the reaction Cu(hfac)* + H* → Cu* + Hhfac* on Al/Cu-terminated η2-CuAl(001) (axes b < c < a), Hhfac: hexafluoroacetylacetone (enol), hfac: hexafluoroacetylacetonate / rev-vdW-DF2 (remark: the saddle is only one stage's, and another may be higher; DFT didn't follow the whole path) / copper-oxygen distance in the activated complex (bond being broken) 2.00 angstrom / O–H distance in the transition state, forming bond 1.37 angstrom / TS imaginary mode frequency with a frozen slab (absolute value) 1122 1/cm / q_Bader(ads) at the TS -2.31 e / zero-point energy correction to the forward activation energy -0.07 eV
amorphous Ga-Zn mixed oxide with a molar Ga-to-Zn ratio of 2:1, O atom (of a hydroxyl; neighbours Ga at 1.99 Å (which has 5 O), Ga at 2.01 Å (5 O); H at 0.966 Å; 0.97 Å from the defect) at interstitial H (charge -1; as a hydroxyl; nearest metals Ga at 2.5 Å, Ga at 2.5 Å, Ga at 2.6 Å, Ga at 3.0 Å and Ga at 3.1 Å) / HSE06 ΔSCF on r2SCAN geometries (remark: a learned potential made the glass; metals trap two of the electrons; includes a lasting rearrangement of the glass; without the cell's charged background, about 0.2 eV higher per unit of positive charge) / oxygen 1s core-level binding energy minus its mean value in the film without defects 0.48 eV